DFT results

Task: estimate the DFT (r2SCAN) result for MoIr2Al8 in #71.
Answer: elastic constant (C44) 124 GPa, elastic constant (C55) 119 GPa and elastic constant (C66) 89.1 GPa

Task: estimate the DFT (r2SCAN) result for elemental silicon in #74.
Answer: energy of formation 0.1 eV per atom

Task: estimate the DFT (r2SCAN) result for Ca2Pt3ZnSi4 in P-4m2.
Answer: interband ε2 (0.5 eV) 59, interband ε2 (0.75 eV) 37, interband ε2 (1 eV) 26, interband ε2 (1.25 eV) 20, interband ε2 (1.5 eV) 20 and interband ε2 (2 eV) 12

Task: estimate the hybrid DFT (HSE06) result for C6H6KLiO7 in #2.
Answer: calculated least direct gap 6.32 eV and calculated band gap with spin-orbit coupling 6.29 eV

Q: What does r²SCAN+rVV10 give for Bi3Sb in #25?
A: The colour CIELAB (L*) is 92, the colour CIELAB (a*) is -1, the colour CIELAB (b*) is -1 and the colour CIELAB (C*) is 1.

Task: estimate the DFT (r2SCAN) result for Sc6MgPd5 in #71.
Answer: colour CIELAB (L*) 70, colour CIELAB (a*) 7, colour CIELAB (b*) 14 and colour CIELAB (C*) 15

Task: estimate the DFT (r2SCAN) result for CaMgPt2Ga2 in #164.
Answer: interband ε2 (3 eV) 7.3 and interband ε2 (5 eV) 5.3

Q: What does DFT (r2SCAN) give for AcH2F6 in #12?
A: The field gradient Vzz (Ac) is -12.5 ×10²¹ V/m², the field gradient's asymmetry (Ac) is 0.76, the field gradient Vzz (H) is 1.56 ×10²¹ V/m², the field gradient's asymmetry (H) is 0.01, the quadrupole coupling size (H) is 0.108 MHz and the highest NQR line (H) is 0.081 MHz.

Q: What does r²SCAN+rVV10 give for Ag5Te3 in I4/mcm?
A: The energy of formation is 0.0 eV per atom.

Task: estimate the DFT (r2SCAN) result for ZrNi9Zn2 in #123.
Answer: mean Bader charge (Zr) 1.56 e, mean Bader charge (Ni) -0.24 e and mean Bader charge (Zn) 0.31 e

Task: estimate the DFT (r2SCAN) result for Pd3CuGa4 in #146.
Answer: mean Bader charge (Pd) -0.60 e, mean Bader charge (Cu) -0.07 e and mean Bader charge (Ga) 0.46 e

Task: estimate the DFT (r2SCAN) result for BaLaRuIn2 in #123.
Answer: interband ε2 (3 eV) 14 and interband ε2 (5 eV) 5.9

Task: estimate the DFT (r2SCAN) result for Ba2CaAg6 in #191.
Answer: quadrupole coupling size (Ca) 0.316 MHz, highest NQR line (Ca) 0.068 MHz, field gradient Vzz (Ag) 8.14 ×10²¹ V/m² and field gradient's asymmetry (Ag) 0.48

Q: What does DFT (r2SCAN) give for EuSbO4 in #14?
A: The magnetisation is 0.90 T.

Task: estimate the DFT (r2SCAN) result for Hg3TeO6 in Ia-3.
Answer: mean electron mass 0.65 electron masses

Q: What does DFT (r2SCAN) give for AgRhF6 in #2?
A: The shear modulus is 14.1 GPa, the Young's modulus is 36.7 GPa, the Poisson ratio is 0.30, the density is 5.01 g/cm³, the hydrostatic bulk modulus is 29.1 GPa and the universal anisotropy index is 3.8.

Task: estimate the r²SCAN+rVV10 shifted to the HSE06 gap result for C12H38B4N2O6 in P-1.
Answer: refractive index at 589 nm (at 46° from b) 1.55, refractive index at 589 nm (at 29° from a) 1.57 and refractive index at 589 nm (at 25° from c) 1.59

Task: estimate the DFT (r2SCAN) result for Ba3Ca2 in #63.
Answer: energy of formation 0.0 eV per atom

Task: estimate the r²SCAN+U+rVV10 result for C2H14F2Fe2N2O10S2 in P-1.
Answer: mean Bader charge (F) -0.80 e

Task: estimate the DFT (r2SCAN) result for Sr2GdRuO6 in #12.
Answer: mean electron mass 0.82 electron masses

Task: estimate the DFT (r2SCAN) result for Mo3AuN in #221.
Answer: colour CIELAB (L*) 83, colour CIELAB (a*) -4, colour CIELAB (b*) 4 and colour CIELAB (C*) 5

Task: estimate the DFT (r2SCAN) result for Ca2Ag2Au15 in #166.
Answer: states at the Fermi level per eV per atom of its element (Ca 3d) 0.20, states at the Fermi level per eV per atom of its element (Ag 4d) 0.022 and states at the Fermi level per eV per atom of its element (Au 5d) 0.070

Task: estimate the DFT (r2SCAN) result for Y3Pd2Ga4 in #12.
Answer: plasma frequency 2.88 eV, rms Fermi velocity 4.76 ×10⁵ m/s, resistivity times mean free path 30.8 ×10⁻¹⁶ Ω m², lowest plasma frequency 2.03 eV, highest plasma frequency 3.73 eV and resistivity times mean free path along best axis 20.2 ×10⁻¹⁶ Ω m²

Q: What does DFT (r2SCAN) give for KLi4Zn3F12 in #204?
A: The energy of formation is -2.7 eV per atom.